Crystal, Space group, Case, Theory, Remark, Result
TaPt5, C2/m, -, EAM (force field), -, compression modulus 227 GPa
Mg2HgZnS4 (magnesium mercury zinc sulfide), "I-42m, tetragonal", -, DFT-HSE06, -, formation enthalpy -1.06 eV atom⁻¹
Ni-Cu compound NiCu6, "C2/m, monoclinic", uniaxial [010] strain of +1.5%, vdW-DF3-opt2, -, computed bandgap 0.00 eV
Li4OBr2, "I4/mmm, tetragonal", +1% (110) biaxial strain, DFT-r2SCAN, -, CBM effective mass 0.45 mₑ
LaNd2SnO (lanthanum neodymium tin oxide), "P4/mmm, tetragonal", "(001) in-plane biaxial strain of +2%, no out-of-plane cell relaxation", DFT-PBEsol, -, average in-plane stress (tensile positive) 3.160 GPa
C20H20S2, "P-1, triclinic", at 0.5 GPa, rVV10, doubtful: it relaxed to a cell whose proportions differ from the given one's by over 8%, computed bandgap 2.51 eV
Cu6GeWSe8, F-43m, -, DFT-HSE06, -, computed smallest direct gap 1.014 eV
CuInSbS4, "Imma, orthorhombic", -, TASK, -, D(E) averaged from about 0.4 eV below to about 0.4 eV above EF 0.282 states/eV per atom
Fe11Si (iron silicide), "Cmmm, orthorhombic", FM, AM05, -, magnetic moment per atom 1.87 μ_B/atom
MgLa2ZrO6, R-3, +1% biaxial strain in the (0001) plane, DFT-HSE06, -, lattice parameter a 5.796 Å; lattice parameter c 13.69 Å; crystal density 6.120 g/cm^3; nearest-neighbor distance averaged over all atoms 2.145 Å; distance from oxygen to the closest atom in its first coordination shell 2.087 Å; longest O bond length in the first coordination shell 2.099 Å
Ge3SiC2, "Cm, monoclinic", -, GFN1-xTB (tight binding), -, Debye temperature derived from elastic moduli 461.2 K
cinnabar CdTe, P3121, +3.6% shear strain between [11-20] and [0001], DFT-PBEsol, -, median of the energy distribution of optical transitions 3.194 eV; E_strain 2.389 meV/atom; shear stress σs 0.712 GPa
MgNa2SnS4 (magnesium sodium tin sulfide), "P-42m, tetragonal", -, PET-OMAD-S (machine-learned potential), -, formation enthalpy -0.95 eV atom⁻¹
Hf5TaC6 (hafnium tantalum carbide), "C2/m, monoclinic", -, PET-OMAD-S (machine-learned potential), -, lowest optical phonon frequency at Γ (imaginary shown as negative) 128.0 cm-1
Nb-Pt compound NbPt, "Pm-3m, cubic", -, r²SCAN-L, -, D(E) averaged from about 0.2 eV below to about 0.2 eV above EF 1.559 states/eV per atom; avg. Fermi velocity vF 4.244 10⁵ m/s; structural energy difference relative to the Pmma form 347.8 meV/atom
CrCo7, P-6m2, -, DFT-PBEsol, doubtful; without LO-TO splitting, highest Γ-point phonon frequency 309 cm-1